r2SCAN meta-GGA run on InCuSnS3 in Ama2 finished: average volume per atom = 21 Å^3/atom
DFT (PBEsol) run on monoclinic Al₂As₇Ga₅InSb in Pm finished: average volume per atom = 24 Å^3/atom
r2SCAN+SOC run on monoclinic Al₄Ca₂LaSi₄Y in C2/m finished: average volume per atom = 22 Å^3/atom
DFT (PBEsol) run on beta-Mn-type Al₂CMo₃ finished: average volume per atom = 13 Å^3/atom